Computed values

crystal & space group & system & functional & remark & calculated band gap E$_{g}$ [eV] & measured \\
\hline
Y6Ru5Ag & - & (001) film, about 7 Å thick ({110} on the underlying cubic axes), with Os for the outermost Ru & HISS & - & 0.00 & - \\
intermetallic YScAu$_{2}$Ga$_{2}$ & - & slab model of the (11-20) surface, approximately 9 Å thick, with Hg on the outermost Au sites & HSE06 & - & 0.00 & - \\
ordered Mg$_{0.5}$Cd$_{0.25}$Hg$_{0.25}$Te(11-20) surface & P3m1 & 11.4 Å slab & vdW-DF2 & - & 1.55 & - \\
ordered In$_{0.5}$Al$_{0.5}$Se & Pnma & - & LAK & - & 1.41 & - \\
Ca2Pd3 & P4/mbm & (100) surface, 14.0 Å film & r2SCAN+rVV10+SOC & - & 0.00 & - \\
calcium copper oxide CaCuO$_{2}$ & Cmmm & (110) facet, 13.5 Å slab & HSE06 & - & 0.00 & bulk CaCuO2 (P4/mmm): band gap = 1.5 eV \\
iridium boride IrB$_{3}$ & P6$_{3}$/mmc & - & HSE06 & - & 0.00 & - \\
Be$_{2}$Y$_{2}$SiO$_{7}$ & P-42$_{1}$m & - & HSE06 & - & 7.03 & - \\
ordered Sn$_{0.5}$Ge$_{0.5}$Se$_{0.5}$Te$_{0.5}$(11-20) surface & R3m & 4.2 Å slab & LAK & - & 1.07 & - \\
intermetallic Y$_{3}$RhPd$_{2}$Sn$_{3}$(10-10) surface & P-62m & 19.5 Å slab & HSE06 & - & 0.00 & - \\
magnesium fluoride & - & slab model of the (110) surface, roughly 10 angstroms thick & HSE06 & - & 8.02 & - \\
iridium bismuth oxide IrBiO$_{4}$ & P2$_{1}$/c & (001) facet, 11.0 Å slab & HSE06 & - & 0.00 & - \\
intermetallic BaSrZnAl(11-20) surface & R3m & 8.9 Å slab & HSE06 & - & 0.00 & - \\
ordered Hf$_{1.5}$Zr$_{1.5}$In$_{4}$ & Amm2 & - & r2SCAN & - & 0.00 & - \\
Ga$_{3}$Al$_{2}$N$_{2}$As$_{3}$ & R3m & - & HSE06 & - & 0.00 & - \\
intermetallic IrCoNi$_{2}$Al$_{4}$(100) surface & I4mm & 6.0 Å slab & PBEsol & - & 0.00 & - \\
InGa$_{4}$N$_{2}$As$_{3}$(11-20) surface & R3m & 5.6 Å slab & HSE06 & doubtful: the cell's symmetry or starting geometry may have kept it from a lower structure & 1.22 & - \\
In$_{5}$NP$_{2}$As$_{2}$(010) surface & Cm & 4.1 Å slab & PBEsol & - & 1.70 & - \\
ordered ZnS$_{0.8}$Se$_{0.2}$ & I-4m2 & - & HSE06 & - & 3.10 & - \\
intermetallic Ir$_{8}$Rh(100) surface & I4/mmm & 16.2 Å slab & optB88-vdW & - & 0.00 & - \\
intermetallic ScAg$_{4}$(110) surface & I4/m & 9.2 Å slab & r2SCAN & - & 0.00 & - \\
lithium hexafluoroplumbate(11-20) surface & P-31m & 5.0 Å slab & HSE06 & - & 4.73 & - \\
W$_{2}$TiSiC$_{4}$(11-20) surface & P3m1 & 8.0 Å slab & r2SCAN & doubtful: the gap is so narrow that the bands may be crossed or inverted & 0.11 & - \\
ordered Sn$_{0.75}$Si$_{0.25}$O$_{2}$ & Immm & - & HSE06 & - & 3.34 & - \\